crystal & system & method & remark & A$_{iso}$(C-13) at the site of maximum spin density, q = -1 [MHz] \\
\hline
C vacancy with 4 N in place of 4 Si beside it near the interface of SiO2 on the polar faces of 4H-SiC & Si-face (0001) 4H-SiC under study at interface 1 with SiO$_2$, defect depth 3.8 Å in the 4H-SiC & HSE & one site in one model; this method missed its lab check & 190.2 \\